First-principles data

crystal  space group  case  method  OH adsorption energy (HSE06+D4) [eV]
KV₃O₇(001)  C2/m  -  the study of adsorption in HSE06+D4 (starting from r2SCAN's structures)  2.00
spinel ZnFe₂O₄(100)  Fd3̄m  -  the study of adsorption in HSE06+D4 (starting from r2SCAN's structures)  0.96
M'-fergusonite HoTaO₄(010)  -  -  the study of adsorption in HSE06+D4 (starting from r2SCAN's structures)  2.00
Ni3O4  Cmmm  (201) surface  the study of adsorption in HSE06+D4 (starting from r2SCAN's structures)  1.791
Na2Pb(BO3)2  R-3  (0001) surface  the study of adsorption in HSE06+D4 (starting from r2SCAN's structures)  2.36
Dy₂Mo₃O₁₂(001)  P4̄2₁m  slab: large  the study of adsorption in HSE06+D4 (starting from r2SCAN's structures)  2.12
PbTe5O11  C2/c  (100) surface  the study of adsorption in HSE06+D4 (starting from r2SCAN's structures)  2.02
fergusonite TbTaO₄(010)  -  -  the study of adsorption in HSE06+D4 (starting from r2SCAN's structures)  2.09